monoclinic zirconia [No. 14], Cu on the Zr site, charge -2, spin 1/2, about C1 symmetry, nucleus: Cu with 4 O at 1.91 to 2.10 Å, part of the defect and with the most spin / r2SCAN on HSE06 geometries (remark: transition-metal guests' couplings missed their lab check; much of the isotropic part may be the PAW potential's error; the orbital term is left out, and may be large) / isotropic ⁶³Cu hyperfine coupling a -299 MHz